DFT results

When ferroelectric LiNbO3 is calculated with LAK, the energy relative to the P4mm structure is -88.07 meV/atom.